DFT results

Calculations on Cl1 I2 Li3 (space group Imm2) ((001) in-plane biaxial strain of -1.5%) with PBEsol yield a lowest zone-center optical phonon frequency (negative if imaginary) of 39.12 cm-1, a mean high-frequency relative permittivity of 3.149 and a long-wavelength refractive index n∞ averaged over polarisation directions of 1.775.
With vdW-DF-C09, we obtain for Au2CdGeS3Te (space group Cm) a density of states within about 0.4 eV of the Fermi energy of 0.080 states/eV per atom.